First-principles data

Mg on Ga's site with added H near the interface of Si3N4 on the polar faces of GaN, 5.9 Å into the GaN from interface 1, the Ga face, (0001), of GaN against Si3N4 by r2SCAN meta-GGA (remark: one site in one model; not checked against measurements) -> E_b,H (positive if bound) w.r.t. interstitial H 4.9 Å into GaN at E_F = E_V(GaN) 0.24 eV, binding energy (bound if positive) versus interstitial H at a depth of 4.9 Å in GaN, Fermi energy at mid-gap of GaN 0.24 eV, energy gained by moving H from an interstitial site 4.9 Å into GaN to the bound site, E_F at the conduction-band edge of GaN 0.24 eV